Compound & Case & Method & Remark & log₁₀ of the uptake-rate ratio of TiN(100) to Si3N4 at 150 °C & log₁₀ of the uptake-rate ratio of TiN(100) to Si3N4 at 250 °C & log₁₀ of the uptake-rate ratio of TiN(100) to Si3N4 at 350 °C \\
\hline
bare TiN(100) versus amorphous Si3N4 with 4.3 NH2 and 4.3 NH per nm² & initial uptake of ZrCl4 with no inhibitor, precursor at 10 Pa & transition-state theory on rev-vdW-DF2//r2SCAN+rVV10 (no better than guessing on published processes) & this method missed its lab check on sticking probabilities; first steps on ideal surfaces, not a film's selectivity; one patch of a glass that a learned potential made; the slab has a lower form; this approach missed its lab check on selectivity; uptake on Si3N4 may be too high; uptake on TiN(100) may be too high & 0.0 & 0.0 & 0.1 \\